Relaxed structures from a DFT study of the reaction Mo(C6H6)(CO)3* → Mo(cyclo[CCHCHCHCHCH])(CO)3* + H* on Mo(110) precovered with 9.1 NH per nm²

They can include metastable forms and reference structures, such as a clean host or a free molecule. Learned potentials proposed many of the starting structures, and made any amorphous part.

A slab (H16Mo100N16), relaxed in rev-vdW-DF2 with the first 50 atoms held:
132
Lattice="13.6343 0 0 -4.5448 12.8545 0 0 0 25" pbc="T T F"
Mo 0 0 6
Mo 2.727 0 6
Mo 5.454 0 6
Mo 8.181 0 6
Mo 10.907 0 6
Mo -0.909 2.571 6
Mo 1.818 2.571 6
Mo 4.545 2.571 6
Mo 7.272 2.571 6
Mo 9.998 2.571 6
Mo -1.818 5.142 6
Mo 0.909 5.142 6
Mo 3.636 5.142 6
Mo 6.363 5.142 6
Mo 9.089 5.142 6
Mo -2.727 7.713 6
Mo 0 7.713 6
Mo 2.727 7.713 6
Mo 5.454 7.713 6
Mo 8.181 7.713 6
Mo -3.636 10.284 6
Mo -0.909 10.284 6
Mo 1.818 10.284 6
Mo 4.545 10.284 6
Mo 7.272 10.284 6
Mo 0.909 1.286 8.226
Mo 3.636 1.286 8.226
Mo 6.363 1.286 8.226
Mo 9.089 1.286 8.226
Mo 11.816 1.286 8.226
Mo 0 3.856 8.226
Mo 2.727 3.856 8.226
Mo 5.454 3.856 8.226
Mo 8.181 3.856 8.226
Mo 10.907 3.856 8.226
Mo -0.909 6.427 8.226
Mo 1.818 6.427 8.226
Mo 4.545 6.427 8.226
Mo 7.272 6.427 8.226
Mo 9.999 6.427 8.226
Mo -1.818 8.998 8.226
Mo 0.909 8.998 8.226
Mo 3.636 8.998 8.226
Mo 6.363 8.998 8.226
Mo 9.089 8.998 8.226
Mo -2.727 11.569 8.226
Mo 0 11.569 8.226
Mo 2.727 11.569 8.226
Mo 5.454 11.569 8.226
Mo 8.181 11.569 8.226
Mo 8.182 -0.001 10.446
Mo 4.622 2.578 10.449
Mo 10.089 2.596 10.449
Mo -1.767 5.146 10.419
Mo 3.682 5.132 10.433
Mo 6.375 5.145 10.441
Mo 0.961 5.154 10.44
Mo 9.127 5.171 10.45
Mo -0.039 7.698 10.413
Mo 1.726 10.27 10.448
Mo 4.459 10.26 10.445
Mo 7.214 10.258 10.438
Mo 0.023 0.001 10.464
Mo -0.819 2.59 10.464
Mo 1.908 2.594 10.478
Mo 7.349 2.595 10.454
Mo 2.689 7.702 10.466
Mo 5.429 7.682 10.476
Mo 8.146 7.714 10.463
Mo 10.876 7.722 10.477
Mo -1 10.258 10.453
Mo 9.911 10.281 10.467
Mo -1.818 12.85 10.461
Mo 0.912 12.835 10.471
Mo 6.371 12.831 10.469
Mo 1.78 6.417 12.545
Mo -0.915 6.416 12.562
Mo 10.086 6.375 12.613
Mo -1.821 8.953 12.648
Mo 5.07 11.564 12.65
Mo 1.325 1.277 12.699
Mo 6.769 1.318 12.687
Mo 9.515 1.319 12.68
Mo 12.248 1.286 12.704
Mo 4.055 1.351 12.7
Mo 0.051 3.833 12.728
Mo 8.273 3.799 12.695
Mo 10.983 3.835 12.727
Mo 2.778 3.873 12.723
Mo 7.341 6.355 12.703
Mo 4.519 6.481 12.715
Mo 0.792 9.012 12.674
Mo 3.501 9.027 12.674
Mo 6.196 9.031 12.697
Mo -3.082 11.459 12.72
Mo 2.363 11.52 12.71
Mo 7.801 11.481 12.699
Mo -0.373 11.58 12.661
Mo 5.537 3.896 12.773
Mo 8.976 8.949 12.792
N 5.464 0.004 13.745
N 8.206 0.01 13.736
N -1.788 12.834 13.74
N 6.371 12.836 13.729
N -4.525 12.805 13.759
N 1.413 2.946 13.98
N 6.899 2.936 13.994
N 9.612 2.938 13.983
N 12.327 2.925 14
N 4.127 2.979 13.995
N 5.869 5.578 13.98
N 8.769 7.187 13.974
N 4.814 8.139 13.98
N -3.14 9.793 14.002
N 2.125 9.878 14.01
N 7.561 9.871 14.033
H 5.425 0.008 14.775
H 8.231 0.015 14.768
H -1.765 12.832 14.772
H 6.324 12.824 14.76
H 9.103 12.806 14.79
H 1.467 2.934 15.005
H 9.641 2.889 15.007
H 12.371 2.92 15.025
H 4.141 2.957 15.022
H 7.001 2.957 15.015
H 5.906 5.575 15.006
H 8.786 7.18 15
H 4.876 8.058 15.001
H -3.121 9.732 15.027
H 2.088 9.83 15.035
H 7.528 9.849 15.06
